Calculated properties

At the r2SCAN with HSE06 band edges level, a ruthenium interstitial defect (Ru_i) in cubic dysprosium(III) oxide (in the growth that favours it most, with chemical potentials relative to the elements of 0 eV for Ru) (remark: a lower state may be missing; an unsure finite-size correction; the guest's 4f shell is frozen; not checked against measurements) shows a formation energy with Fermi level at valence band top (charge +5) of -4.85 eV, a formation energy with Fermi level at valence band top (charge +4) of -4.62 eV and a formation energy with Fermi level at valence band top (charge +3) of -3.96 eV.

At the r2SCAN with HSE06 band edges level, tungsten incorporated on the scandium sublattice (W_Sc) in bixbyite scandium(III) oxide (on the 8a site with 6 O neighbours at a mean 2.12 Å, in the growth that favours it most, with chemical potentials relative to the elements of 0 eV for W and -4.76 eV for Sc) (remark: not checked against measurements) shows a formation energy with Fermi level at valence band top (charge -2) of 12.49 eV.

According to r2SCAN with HSE06 band edges, ruthenium incorporated on the gallium sublattice (Ru_Ga) in cubic gallium aluminum arsenide Ga7AlAs8 (No. 216) (an ordered alloy, on the 4a site with 4 As neighbours at a mean 2.46 Å, in the growth that favours it most, with chemical potentials relative to the elements of -0.6 eV for Ru and -0.53 eV for Ga) (remark: not checked against measurements) has a formation energy with Fermi level at valence band top (charge +1) of 1.59 eV, a formation energy with Fermi level at valence band top (charge 0) of 2.32 eV, a formation energy with Fermi level at valence band top (charge -1) of 3.65 eV and a formation energy with Fermi level in mid gap of 2.32 eV.

At the DFT-HSE06 level, vanadium (V, which isn't a vacancy) on Ta's site in ferroelectric LiTaO3 (R3c) (with the pure elements as reservoirs) (remark: a hybrid suits this metal reservoir poorly; not checked against measurements) shows a formation energy with Fermi level at valence band top (charge -1) of 5.61 eV, a formation energy with Fermi level at valence band top (charge -2) of 9.06 eV and a formation energy with Fermi level at valence band top (charge -3) of 13.87 eV.

At the r2SCAN with HSE06 band edges level, a molybdenum interstitial defect (Mo_i) in cubic gallium aluminum phosphide GaAl3P4 (No. 215) (an ordered alloy, in the growth that favours it most, with chemical potentials relative to the elements of -0.47 eV for Mo) (remark: a lower state may be missing; not checked against measurements) shows a formation energy with Fermi level at valence band top (charge +2) of 1.72 eV, a formation energy with Fermi level at valence band top (charge +1) of 2.31 eV, a formation energy with Fermi level at valence band top (charge 0) of 3.46 eV and a formation energy with Fermi level in mid gap of 3.46 eV.

At the DFT-HSE06 level, iron incorporated on the beryllium sublattice (Fe_Be) in alpha-beryllia (with the pure elements as reservoirs) (remark: a hybrid suits this metal reservoir poorly; not checked against measurements) shows a formation energy with Fermi level at valence band top (charge -2) of 19.80 eV and a formation energy with Fermi level at valence band top (charge -3) of 29.15 eV.

At the r2SCAN+rVV10 with HSE06 band edges level, niobium incorporated on the bismuth sublattice (Nb_Bi) in monoclinic BiSbTe3 (No. 10) (an ordered alloy, in the growth that favours it most, with chemical potentials relative to the elements of -1.31 eV for Nb and -0.41 eV for Bi) (remark: an unsure finite-size correction; a lower state may be missing; the defect may not keep this charge in a larger cell; not checked against measurements) shows a formation energy with Fermi level at valence band top (charge -2) of 2.98 eV.

At the r2SCAN with HSE06 band edges level, cobalt incorporated on the zinc sublattice (Co_Zn) in orthorhombic magnesium zinc oxide MgZnO2 (No. 26) (an ordered alloy, in the growth that favours it most, with chemical potentials relative to the elements of 0 eV for Co and -0.85 eV for Zn) (remark: the host itself is unstable; the chemical potentials are unsure; not checked against measurements) shows a formation energy with Fermi level at valence band top (charge +2) of -1.94 eV, a formation energy with Fermi level at valence band top (charge +1) of -1.60 eV, a formation energy with Fermi level at valence band top (charge 0) of 0.26 eV and a formation energy with Fermi level in mid gap of 0.26 eV.

At the r2SCAN with HSE06 band edges level, Bi on Al's site in yttrium aluminum garnet (Y3Al5O12) (on the 16a site with 6 O neighbours at a mean 1.92 Å, in the growth that favours it most, with chemical potentials relative to the elements of 0 eV for Bi and -5.19 eV for Al) (remark: not checked against measurements) shows a formation energy with Fermi level at valence band top (charge +2) of -2.51 eV, a formation energy with Fermi level at valence band top (charge +1) of -0.13 eV, a formation energy with Fermi level at valence band top (charge 0) of 2.34 eV and a formation energy with Fermi level in mid gap of 2.34 eV.

According to r2SCAN with HSE06 band edges + a hydrogenic model with r2SCAN's band mass, beryllium incorporated on the indium sublattice (Be_In) in cubic indium aluminum phosphide InAl3P4 (No. 215) (an ordered alloy, in the growth that favours it most, with chemical potentials relative to the elements of -0.23 eV for Be and -0.27 eV for In) (remark: not checked against measurements) has a formation energy with Fermi level at valence band top (charge 0) of 1.36 eV.

At the r2SCAN with HSE06 band edges level, a nickel interstitial defect (Ni_i) in tetragonal indium aluminum phosphide InAlP2 (No. 115) (in the growth that favours it most, with chemical potentials relative to the elements of -0.47 eV for Ni) (remark: a lower state may be missing; not checked against measurements) shows a formation energy with Fermi level at valence band top (charge +2) of 0.73 eV, a formation energy with Fermi level at valence band top (charge +1) of 0.85 eV, a formation energy with Fermi level at valence band top (charge 0) of 1.55 eV and a formation energy with Fermi level in mid gap of 1.55 eV.

At the r2SCAN+rVV10 with HSE06 band edges level, Pd on Ga's site in zinc-blende GaSb (F-43m) (in the growth that favours it most, with chemical potentials relative to the elements of -0.97 eV for Pd and -0.37 eV for Ga) (remark: an unsure finite-size correction; not checked against measurements) shows a formation energy with Fermi level at valence band top (charge 0) of 2.15 eV and a formation energy with Fermi level at valence band top (charge -2) of 2.88 eV.

At the r2SCAN with HSE06 band edges level, a platinum interstitial defect (Pt_i) in rhombohedral barium titanium oxide (No. 160) (in the growth that favours it most, with chemical potentials relative to the elements of 0 eV for Pt) (remark: a lower state may be missing; not checked against measurements) shows a formation energy with Fermi level at valence band top (charge +4) of -1.60 eV, a formation energy with Fermi level at valence band top (charge +3) of -0.88 eV, a formation energy with Fermi level at valence band top (charge +2) of 0.15 eV and a formation energy with Fermi level in mid gap of 4.11 eV.

At the r2SCAN+rVV10 with HSE06 band edges level, an argon interstitial defect (Ar_i) in rhombohedral antimony tritelluride (in the growth that favours it most, with chemical potentials relative to the elements of 0 eV for Ar) (remark: an unsure finite-size correction; a lower state may be missing; not converged with the cell's size; not checked against measurements) shows a formation energy with Fermi level at valence band top (charge +2) of 2.84 eV, a formation energy with Fermi level at valence band top (charge 0) of 2.05 eV and a formation energy with Fermi level in mid gap of 2.05 eV.

According to DFT-HSE06, Fe on Si's site in ZrSiO4 (I41/amd) (with the pure elements as reservoirs) (remark: a hybrid suits this metal reservoir poorly; not checked against measurements) has a formation energy with Fermi level at valence band top (charge -2) of 12.92 eV.

According to r2SCAN+rVV10 with HSE06 band edges, bismuth incorporated on the sulfur sublattice (Bi_S) in orthorhombic antimony(III) sulfide (on the 4c site with 3 Sb neighbours at a mean 2.75 Å, in the growth that favours it most, with chemical potentials relative to the elements of -0.34 eV for Bi and -0.53 eV for S) (remark: not checked against measurements) has a formation energy with Fermi level at valence band top (charge +6) of -1.74 eV, a formation energy with Fermi level at valence band top (charge +5) of -1.85 eV, a formation energy with Fermi level at valence band top (charge +4) of -1.11 eV, a formation energy with Fermi level at valence band top (charge +3) of -0.88 eV, a formation energy with Fermi level at valence band top (charge +2) of 0.17 eV and a formation energy with Fermi level at valence band top (charge -1) of 2.60 eV.